crystal  case  method  result
Si-I  nearest-neighbor Ga_Si–Ga_Si pair, charge -1, spin 1/2, about D3d symmetry, nucleus: Si with 4 Si at 2.34 to 2.36 Å, 3.88 Å from the atom with the most spin, mean of 12 alike  r2SCAN on HSE06 geometries  Voronoi spin population of the atom 0.001 electrons
4H-SiC  Va_C defect, 4H polytype, charge +1, spin 1/2, on the quasi-cubic site of C, about Cs symmetry, nucleus: Si with 3 C at 1.85 to 1.90 Å, with the most spin  HSE06  Voronoi spin population of the atom 0.189 electrons; PAW-sphere s spin population of the atom 0.017 electrons; atomic p spin population ρp (PAW sphere) 0.060 electrons; d contribution to the site's PAW-sphere spin magnetisation 0.007 electrons